DFT results

Within DFT-r2SCAN, W2Mo3 (I4/mmm) is found to have an average Bader charge of W of -0.09 e and an average Bader charge of Mo of 0.06 e.
RhPtSi (No. 216) was studied in DFT-r2SCAN, where its average Bader charge of Rh equals -0.42 e, its average Bader charge of Pt equals -1.01 e and its average Bader charge of Si equals 1.43 e.
Within r2SCAN+rVV10, Ba2GeBr6 (No. 14) is found to have an average Bader charge of Ba of 1.58 e, an average Bader charge of Ge of 0.97 e and an average Bader charge of Br of -0.69 e.
KNaNbF6 (No. 15) was studied in DFT-r2SCAN, where its average Bader charge of K equals 0.92 e, its average Bader charge of Na equals 0.91 e, its average Bader charge of Nb equals 2.71 e and its average Bader charge of F equals -0.76 e.
Within DFT-r2SCAN, Y3Mg2Au3 (No. 193) is found to have an average Bader charge of Y of 1.61 e, an average Bader charge of Mg of 1.47 e and an average Bader charge of Au of -2.59 e.
Within DFT-r2SCAN, Sc4SeS4 (No. 12) is found to have an average Bader charge of Sc of 1.74 e, an average Bader charge of Se of -1.43 e and an average Bader charge of S of -1.39 e.
Within DFT-r2SCAN, RuTa2(P2O7)3 (P21/c) is found to have an average Bader charge of Ru of 1.40 e, an average Bader charge of Ta of 3.16 e, an average Bader charge of P of 3.91 e and an average Bader charge of O of -1.48 e.
Within DFT-r2SCAN, Sr7Au3 (No. 186) is found to have an average Bader charge of Sr of 0.97 e and an average Bader charge of Au of -2.25 e.
Within r2SCAN+rVV10, C11H8FN3O (No. 7) is found to have an average Bader charge of C of 0.42 e, an average Bader charge of H of 0.15 e, an average Bader charge of O of -1.23 e, an average Bader charge of N of -1.30 e and an average Bader charge of F of -0.70 e.
K3Ba2PuO6 (No. 12) was studied in r2SCAN+U, where its average Bader charge of K equals 0.82 e, its average Bader charge of Ba equals 1.51 e, its average Bader charge of Pu equals 2.52 e and its average Bader charge of O equals -1.33 e.
Ba2Ni7F18 (No. 2) was studied in r2SCAN+U, where its average Bader charge of Ba equals 1.77 e, its average Bader charge of Ni equals 1.49 e and its average Bader charge of F equals -0.78 e.
MgPd6Au2 (No. 12) was studied in DFT-r2SCAN, where its average Bader charge of Mg equals 1.63 e, its average Bader charge of Pd equals -0.14 e and its average Bader charge of Au equals -0.41 e.
C7H11NOS (No. 2) was studied in r2SCAN+rVV10, where its average Bader charge of C equals 0.25 e, its average Bader charge of H equals 0.09 e, its average Bader charge of O equals -1.27 e, its average Bader charge of N equals -1.34 e and its average Bader charge of S equals -0.08 e.
Within DFT-r2SCAN, La5O4(SeO3)2Cl3 (No. 12) is found to have an average Bader charge of La of 2.18 e, an average Bader charge of Se of 2.11 e, an average Bader charge of Cl of -0.78 e and an average Bader charge of O of -1.28 e.
Within DFT-r2SCAN, Ag2GeF7 (No. 15) is found to have an average Bader charge of Ag of 1.08 e, an average Bader charge of Ge of 2.78 e and an average Bader charge of F of -0.71 e.
Within r2SCAN+U, CuMg2WO6 (No. 1) is found to have an average Bader charge of Cu of 1.20 e, an average Bader charge of Mg of 1.77 e, an average Bader charge of W of 3.16 e and an average Bader charge of O of -1.32 e.
Within DFT-r2SCAN, Mg8Pd2Pt (No. 71) is found to have an average Bader charge of Mg of 1.47 e, an average Bader charge of Pd of -3.63 e and an average Bader charge of Pt of -4.47 e.
Sr6RhAu3 (No. 14) was studied in DFT-r2SCAN, where its average Bader charge of Sr equals 1.25 e, its average Bader charge of Rh equals -2.28 e and its average Bader charge of Au equals -1.73 e.
Sc5Pd4Ag (No. 123) was studied in DFT-r2SCAN, where its average Bader charge of Sc equals 1.59 e, its average Bader charge of Pd equals -1.64 e and its average Bader charge of Ag equals -1.39 e.
SrCa2Ga2Al2 (No. 166) was studied in DFT-r2SCAN, where its average Bader charge of Sr equals 1.35 e, its average Bader charge of Ca equals 1.23 e, its average Bader charge of Ga equals -2.17 e and its average Bader charge of Al equals 0.26 e.
Sc2MgRh2 (No. 127) was studied in DFT-r2SCAN, where its average Bader charge of Sc equals 1.53 e, its average Bader charge of Mg equals 1.36 e and its average Bader charge of Rh equals -2.21 e.
MnCo3 (No. 187) was studied in DFT-r2SCAN, where its average Bader charge of Mn equals 0.26 e and its average Bader charge of Co equals -0.09 e.
Mg2Rh3In2 (No. 166) was studied in DFT-r2SCAN, where its average Bader charge of Mg equals 1.53 e, its average Bader charge of Rh equals -1.31 e and its average Bader charge of In equals 0.43 e.
Within DFT-r2SCAN, MgZrRh (P4/nmm) is found to have an average Bader charge of Mg of 1.45 e, an average Bader charge of Zr of 0.97 e and an average Bader charge of Rh of -2.37 e.